{"formula": "LaMgIn", "sg": "P63/mmc", "case": "(21-30)-oriented surface", "xc": "r2SCAN", "surface energy [J/m^2]": 0.87}
{"formula": "KCr3F9", "sg": "C2/c", "xc": "r2SCAN+U", "average volume per atom [Å³ per atom]": 13.0}
{"formula": "K2LaRu2O7", "sg": "I4/mmm", "xc": "r2SCAN", "average volume per atom [Å³ per atom]": 13.7}
{"formula": "TiTa3Nb3Mo", "sg": "Pmm2", "xc": "r2SCAN+rVV10", "ΔE_f [eV/atom]": -0.01}
{"formula": "akimotoite (magnesium metasilicate)", "xc": "HSE06", "magnetic moment [μB per atom]": 0.00}
{"formula": "ZnGaAlTe4", "sg": "I-4", "xc": "r2SCAN", "magnetic moment [μB per atom]": 0.00}
{"formula": "BaLuCuS3", "sg": "Cmcm", "xc": "r2SCAN", "average volume per atom [Å³ per atom]": 22.4}
{"formula": "rubidium tetrabromoaurate", "sg": "C2/c", "xc": "HSE06", "computed E_gap [eV]": 2.43}
{"formula": "CrH2IO6", "sg": "P1", "xc": "r2SCAN", "mass per unit volume [g/cm^3]": 4.81, "energy of cohesion [eV/atom]": 3.59}
{"formula": "YMgAl", "sg": "Imma", "xc": "r2SCAN", "bulk elastic modulus [GPa]": 62}
{"formula": "CeCu2Al5", "sg": "Immm", "xc": "r2SCAN", "mass per unit volume [g/cm^3]": 4.84, "formation energy with respect to competing phases [meV atom⁻¹]": -12, "energy of cohesion [eV/atom]": 4.11, "DOS(E_F) [per eV per atom]": 0.32}
{"formula": "LaPS", "sg": "Imm2", "xc": "PBE", "mass per unit volume [g/cm^3]": 4.89, "formation energy with respect to competing phases [meV atom⁻¹]": 56, "energy of cohesion [eV/atom]": 5.21}